Q: What does PBEsol+DMFT give for HfFeAl<sub>5</sub> [P4/mmm, No. 123]?
A: The maximum long-time d-shell magnetic moment in the paramagnetic phase is 0.207 μ_B and the largest instantaneous d-shell moment m<sub>inst</sub> is 1.637 μ_B.

Task: estimate the PBEsol+DMFT result for NbAgIn<sub>2</sub> [P4/mmm, No. 123].
Answer: maximum long-time d-shell magnetic moment in the paramagnetic phase 0.147 μ_B and largest instantaneous d-shell moment m<sub>inst</sub> 1.779 μ_B

Task: estimate the PBEsol+DMFT result for Co7Ge3Si [P3m1].
Answer: maximum long-time d-shell magnetic moment in the paramagnetic phase 0.643 μ_B and largest instantaneous d-shell moment m<sub>inst</sub> 1.541 μ_B

Q: What does PBEsol+DMFT give for platinum on the nickel site (12-fold site) in Ni<sub>2</sub>AuCu [P4mm, No. 99] (1/16 substitution)?
A: The maximum long-time d-shell magnetic moment in the paramagnetic phase is 0.373 μ_B and the largest instantaneous d-shell moment m<sub>inst</sub> is 1.025 μ_B.